Computed values

1. strontium gold zinc antimonide (Sr$_{2}$Au$_{3}$ZnSb$_{4}$) in P$\bar{4}$m2: r²SCAN+rVV10 resistivity × MFP, worst axis 225 ×10⁻¹⁶ Ω m²
2. CoSn4 in Fdd2: r²SCAN resistivity × MFP, worst axis 26.2 ×10⁻¹⁶ Ω m²
3. Au4Zn2Ga in Cmcm: r²SCAN resistivity × MFP, worst axis 15.1 ×10⁻¹⁶ Ω m²
4. CaZn2Sn2 in P21/m: r²SCAN resistivity × MFP, worst axis 151 ×10⁻¹⁶ Ω m²